We ran DFT-HSE06 on the (10-10) facet of rhombohedral Fe-Pt-Ni compound Fe2PtNi in R-3m, #166 (6.8 Å film) and found that its electronic density of states near the Fermi level (within about 0.2 eV) is 0.314 states/eV per atom, its near-E_F spin polarization is -22.09 % and its maximum local spin moment is 3.431 μB.
We ran DD-RSH-CAM on Ge replacing O (Ge_{O}) (site 3 of 4) in orthorhombic TaVO5 (tantalum vanadium oxide) in Pnma, #62 (1 in 20) (remark: doubtful: differences from other cells or methods may come from unequal k-meshes, smearings or other settings) and found that its maximum local spin moment is 1.607 μB.
We ran DFT-r2SCAN on the (101) facet of tetragonal Ir-Cu-Al compound Ir4CuAl5 in P4/mmm, #123 (8.8 Å film) and found that its E_vac − E_F is 4.17 eV.
When the (100) facet of tetragonal Y2Sb (yttrium antimonide) in P4/nmm, #129 (6.6 Å film) is calculated with DFT-r2SCAN, the average nearest-neighbor distance is 3.132 angstrom, the separation of the film's two opposite outermost atomic planes is 5.099 angstrom and the smallest interatomic separation is 3.095 angstrom.